DFT results

r²SCAN with HSE06 band edges predicts that C on O's site in Zr2ON2 (P1) (site 1a at 0.29 0.3 0.82, in the growth that favours it most) (remark: further charges may be stable) has an energy of defect formation with the Fermi level at the gap centre of 3.51 eV.
r²SCAN with HSE06 band edges gives a Cu vacancy defect in Cu2SiSeS2 (No. 44) a (−/0) charge transition level above the VBM of 0.06 eV and a (−/0) charge transition level below the CBM of 1.21 eV.
DD-RSH-CAM gives As incorporated on the Se sublattice in bismuth diselenide (No. 12) (Wyckoff position 4i (0.39, 0, 0.93)) a (−/3+) charge transition level above the VBM of 0.54 eV and a (−/3+) charge transition level below the CBM of 0.52 eV.
r²SCAN gives the (100) surface of MgCdS2 (P-4m2) (ending in MgCdS2 over MgCdS2) a surface energy averaged over both terminations of 0.56 J/m2, an ESS − EV (filled surface states) of 0.12 eV and a mean surface stress (fxx + fyy)/2 (tension positive) of 0.0 N/m.
HSE06 predicts that Au diffusing interstitially in bulk 2H-tungsten(IV) selenide (No. 194) (q = +1) (remark: r2SCAN's barrier changed by -0.12 eV from the smaller supercell to the larger, so it may not be converged in the cell's size) has an energy barrier for migration within the (0 0 1) plane of 0.41 eV.
r²SCAN+rVV10 with HSE06 band edges gives Mg vacancy in Mg2TeSe (P3m1) (site 1a at 0 0 0) a full width at half maximum of the emission band at 300 K for electron capture at charge -1 of 0.37 eV.
r²SCAN gives the (110) surface of Ba4InIr3O12 (C2/m) (ending in Ba over O, 2 O, BaO and 2 O and, on the other side, ending in In over Ba) a surface energy averaged over both terminations of 0.83 J/m2 and a mean surface stress (fxx + fyy)/2 (tension positive) of 0.7 N/m.
HSE06 gives a (10-11) slab of soda niter (NaNO3) (terminated by half a plane of NaO2 over NO, from the bulk band edges) an ionization potential of 7.7 eV.